First-principles data

According to transition-state theory on rev-vdW-DF2//r²SCAN+rVV10, the reaction C2H3O2* + H2 → AcOH + H* at a full inhibitor layer of acetic acid (bound by AcOH → C2H3O2* + ½ H2; 5.6 per nm²) on TiN (100), bare (1.78 nm² cell, gas at 10 Pa) (remark: r2SCAN+rVV10 missed its lab check on layers' densities and losses; a lower path may exist; the saddle may be that of another motion; the top comes before the co-reactant splits) has a lg(r$_{net}$ / s⁻¹) per site, competing pathways excluded, T = 150 °C of -25.4, a lg(r$_{net}$ / s⁻¹) per site, competing pathways excluded, T = 250 °C of -19.1, a lg(r$_{net}$ / s⁻¹) per site, competing pathways excluded, T = 350 °C of -14.8 and a lg(r$_{net}$ / s⁻¹) per site, competing pathways excluded, T = 450 °C of -11.8.
According to transition-state theory on r²SCAN+rVV10, the reaction O-H* + HfCl4 → O-HfCl3* + HCl at a full inhibitor layer of 1,3-dimethylimidazol-2-ylidene (bound by IMe + H* → C5H9N2*; 0.8 per nm²) on amorphous HfO$_2$ surface bearing 6.7 OH groups per nm² (1.19 nm² cell, gas at 10 Pa) (remark: not checked against measurements; from a constrained structure, not a true saddle; one patch of a glass that a learned potential made; the products lie above the transition state; with estimated vibrations) has a lg(r$_{net}$ / s⁻¹) per site, competing pathways excluded, T = 150 °C of -6.2, a lg(r$_{net}$ / s⁻¹) per site, competing pathways excluded, T = 250 °C of -1.9 and a lg(r$_{net}$ / s⁻¹) per site, competing pathways excluded, T = 350 °C of 1.0.
At the transition-state theory on optB88-vdW//r²SCAN+rVV10 level, the reaction [C4H9S]* + MoCl5 → Cl* + [C4H9S]MoCl4 at a full inhibitor layer of butanethiol (bound by BuSH → C4H9S* + ½ H2; 5.3 per nm²) on W(110)-(2×1)-O (0.5 ML, threefold hollow sites) (1.70 nm² cell, gas at 10 Pa) (remark: not checked against measurements; a higher saddle may lie on the way; an inhibitor lifts off the surface, over an unknown barrier; each molecule is taken to wait as the bound ion; from a constrained structure, not a true saddle; the adsorbed precursor is ionized, so this holds only at about one per cell; with estimated vibrations) shows a lg(r$_{net}$ / s⁻¹) per site, competing pathways excluded, T = 250 °C of -5.1, a lg(r$_{net}$ / s⁻¹) per site, competing pathways excluded, T = 400 °C of -4.1 and a lg(r$_{net}$ / s⁻¹) per site, competing pathways excluded, T = 550 °C of -3.4.
At the transition-state theory on r²SCAN+rVV10 level, the reaction O-H* + AlHMe2 → O-AlHMe* + CH4 (AlHMe2 = hydridodimethylaluminium) at a full inhibitor layer of (dimethylamino)trimethylsilane (bound by SiMe3(NMe2) + H* → SiC3H9* + C2H7N; 2.8 per nm²) on amorphous SiO$_2$ surface bearing 4.1 OH groups per nm² (1.45 nm² cell, gas at 10 Pa) (remark: not checked against measurements; one patch of a glass that a learned potential made; the slab has a lower form; with estimated vibrations) shows a lg(r$_{net}$ / s⁻¹) per site, competing pathways excluded, T = 150 °C of -2.7, a lg(r$_{net}$ / s⁻¹) per site, competing pathways excluded, T = 250 °C of -2.6 and a lg(r$_{net}$ / s⁻¹) per site, competing pathways excluded, T = 350 °C of -2.5.
According to transition-state theory on r²SCAN+rVV10, the reaction Ta(NtBu)(NMe2)3 → Ta(NtBu)(NMe2)2* + NMe2* (Ta(NtBu)(NMe2)3 = (tert-butylimido)tris(dimethylamido)tantalum) at a full inhibitor layer of butanethiol (bound by BuSH → C4H9S* + ½ H2; 6.1 per nm²), less one molecule per cell, on bare Cu(111) surface (1.48 nm² cell, gas at 10 Pa) (remark: not checked against measurements; a product has no bond to the surface, and might desorb; a surface atom is drawn up, over an unknown barrier; an inhibitor lifts off the surface, over an unknown barrier; an unconfirmed saddle; includes a rearrangement of the surface; the inhibitors move aside, over an unknown barrier; the product can fall back, so it assumes a further step that takes 1 s; with estimated vibrations) has a lg(r$_{net}$ / s⁻¹) per site, competing pathways excluded, T = 150 °C of -37.8, a lg(r$_{net}$ / s⁻¹) per site, competing pathways excluded, T = 250 °C of -33.7 and a lg(r$_{net}$ / s⁻¹) per site, competing pathways excluded, T = 350 °C of -30.8.
At the transition-state theory on rev-vdW-DF2//r²SCAN+rVV10 level, the reaction Rh(acac)3 → C15H20O6Rh* + H* (by C-H scission; Rh(acac)3 = tris(acetylacetonato)rhodium) at a full inhibitor layer of aniline (bound by aniline → C6H6N* + ½ H2; 1.9 per nm²), less one molecule per cell, on bare Ru(0001) (1.57 nm² cell, gas at 10 Pa) (remark: not checked against measurements; assumes that the H is carried off; with estimated vibrations) shows a lg(r$_{net}$ / s⁻¹) per site, competing pathways excluded, T = 150 °C of 4.1, a lg(r$_{net}$ / s⁻¹) per site, competing pathways excluded, T = 250 °C of 4.1 and a lg(r$_{net}$ / s⁻¹) per site, competing pathways excluded, T = 350 °C of 3.7.
At the transition-state theory on rev-vdW-DF2//r²SCAN+rVV10 level, the reaction [C6H6N]* + HfCl4 → Cl* + [C6H6N]HfCl3* at a full inhibitor layer of aniline (bound by aniline → C6H6N* + ½ H2; 3.9 per nm²) on Mo(110), with half a layer of O in threefold hollows (2×1) (1.82 nm² cell, gas at 10 Pa) (remark: not checked against measurements; from a constrained structure, not a true saddle; the top may be a constrained point on the way into the layer; with estimated vibrations) shows a lg(r$_{net}$ / s⁻¹) per site, competing pathways excluded, T = 150 °C of -13.2, a lg(r$_{net}$ / s⁻¹) per site, competing pathways excluded, T = 250 °C of -10.7 and a lg(r$_{net}$ / s⁻¹) per site, competing pathways excluded, T = 350 °C of -9.7.